Simulation summary

Formula, Symmetry, Case, Functional, Remark, Result, experiment
rhombohedral KSbSn, R3m, -, LDA (VWN), doubtful: the gap is so narrow that the bands may be inverted, hole mass (harmonic mean over directions) 0.242 m_e, -
Au2Mn, C2/m, -, hybrid DFT (HSE06), -, volume 17.2 Å³ per atom, -
D022 Ni3V, -, "under biaxial strain of +1.5% in the (001) plane, other dimensions fixed", PET-OMAD-S (machine-learned potential), without LO-TO splitting, highest zone-center phonon 253 cm⁻¹, -
YSO, Cmce, -, r2SCAN+D3(BJ), -, formation energy -3.00 eV per atom, -
Y3N2, R-3m, -, LDA (VWN), -, theoretical band gap 0.00 eV, -
CaIr3B, Pm-3m, -, optPBE-vdW, -, formation energy -0.35 eV per atom, -
monoclinic OTa6, C2/m, pressurized to 5 GPa, MACE-MPA-0 (machine-learned potential), -, lowest optical phonon at the zone centre (negative if imaginary) 90.89 cm⁻¹, -
CdO, Fm-3m, -0.8% uniaxial strain along [001], hybrid DFT (HSE06), -, theoretical band gap 0.87 eV, "unstrained CdO (rocksalt, Fm-3m): band gap = 0.84 eV (300 K, indirect)"
rhombohedral H6PdPt, R-3, -0.8% equibiaxial strain in (10-10), DFT (PBEsol), -, theoretical band gap 0.00 eV, -
tetragonal GeMg2SiSr2, P4mm, "ε_[110] = -0.75%, uniaxial", hybrid DFT (HSE06), -, volume 25.9 Å³ per atom, -
KBi2NbO6, C2/m, -, DFT (r2SCAN), -, lowest optical phonon at the zone centre (negative if imaginary) -38.03 cm⁻¹, -
monoclinic AuO4Sb, C2/c, -, PET-OMAD-S (machine-learned potential), without LO-TO splitting, highest zone-center phonon 673 cm⁻¹, -
triclinic Au2Ba2Na2Se3Te, P1, -, DFT (PBEsol), -, mean electronic relative permittivity 6.090; long-wavelength refractive index (mean over directions) 2.468, -
rhombohedral AsBi3In4, R3m, keeping the Ga4AsBi3 lattice, DFT (PBEsol), without LO-TO splitting, highest zone-center phonon 239 cm⁻¹, -
ScAlN2, P4/mmm, "+3.6% biaxial strain in the (001) plane, other dimensions held", TPSS, -, theoretical band gap 0.92 eV, -
orthorhombic AsBe4Na4P3, Imm2, -, DFT (PBEsol), -, hole mass (harmonic mean over directions) 0.388 m_e; shear modulus (Hill average) 39.20 GPa; Young's modulus (Hill average) 93.82 GPa; highest zone-centre vibration of the computed cell 665.3 cm⁻¹; energy of mixing from NaBeP and NaBeAs in the P63/mmc structure 3.233 meV/atom; Poisson's ratio (Hill average) 0.197, -
triclinic AlGaMgSSeTe2, P1, +0.5% equibiaxial strain in (010), DFT (r2SCAN), -, strain normal to the (010) plane -0.452 %, -
orthorhombic FeGe2RuSr, F222, -, hybrid DFT (HSE06), -, volume 18.7 Å³ per atom, -
FeIr7, Fm-3m, -, BEEF-vdW, not the ground state, volume 14.4 Å³ per atom, -
tetragonal MgN4Sc2Sn, I-42m, -, DFT (LDA), -, volume 13.8 Å³ per atom, -
monoclinic Bi2Ca2O7, C2/m, -, DFT (r2SCAN), -, electron effective mass 0.44 electron masses, -
Nb4B2SnGe, P-6m2, -, PET-MAD-S 1.6 (machine-learned potential), without LO-TO splitting, highest zone-center phonon 631 cm⁻¹, -
D019 WCo3, P63/mmc, -, EAM (force field), without LO-TO splitting, highest zone-center phonon 297 cm⁻¹, -
rhombohedral Li7O6Ta, R3, -, r2SCAN+D3(BJ)-ATM, -, theoretical smallest direct gap 5.238 eV, -